At the GGA-PBEsol level, ordered AgIn0.5Ga0.5Se0.5Te1.5 (#1) shows an isotropic aggregate V_S of 1.639 km/s and a Θ_D (elastic) of 176.8 K.

At the HSE level, intermetallic TiIr2Ga (#139) shows a calculated energy band gap of 0.0 eV.

At the PET-MAD-S 1.6 (machine-learned potential) level, MoP (P-6m2) (+2.4% uniaxial strain along [1-100]) shows a lowest optical phonon frequency at Γ (imaginary shown as negative) of 338.4 1/cm.

At the EAM (force field) level, Ni2Co3Pd (P-6m2) (-0.5% biaxial strain in the (11-20) plane) shows a volume of 12 Å³ per atom.

At the HSE level, ordered Mg0.5Hg0.5O (#166) shows a calculated minimum vertical band gap of 3.641 eV.

According to TPSS, BaPb2V6O18 (C2) (+3% shear strain between [001] and [010]) has a calculated energy band gap of 2.8 eV.

At the r²SCAN level, WSi3C4 (#38) shows a volume of 11 Å³ per atom.

At the MEAM (force field) level, CoPt3 (Pm-3m) (+3.6% shear strain between [110] and [001]) shows a lowest optical phonon frequency at Γ (imaginary shown as negative) of 120.4 1/cm.